## thorutite (thorium titanate)
the study of doping limits (r²SCAN, against HSE06's band edges) results
n-type doping limit below the conduction-band bottom: -0.15 eV
p-type doping limit above the valence-band top: 1.78 eV

## C1 Si1 Ti2 (P6₃/mmc, #194), (10-12) face
r2SCAN results
work function: 3.33 eV